DFT results

* ordered NaMg0.5Hg0.5F3 (R3), R3-ordered, unlike-pair fraction 50%: HSE06 V/N 13.4 Å^3/atom
* ordered La4ScSbSe0.5S1.5 (C2/m): SG4 calculated Eg 0.00 eV
* CsRb4CuSb2 (R-3m), shear strain of +2.25% between the [0001] and [1-100] directions: HSE06 mean distance to the closest neighbouring atom 3.283 Å, shortest center-to-vertex distance in the Cu coordination polyhedron 2.511 Å, maximum first-shell Cu–neighbour separation r_max 2.511 Å
* V2Ru (P-3m1): r²SCAN+rVV10 electronic DOS in a window of about ±0.2 eV centered on the Fermi energy 0.515 states/eV per atom